Simulation summary

compound & space group & theory & remark & maximum local spin moment [μ_B] \\
\hline
CrAsO$_4$ (chromic arsenate) & Cmcm, no. 63 & LDA & not the ground state & 2.333 \\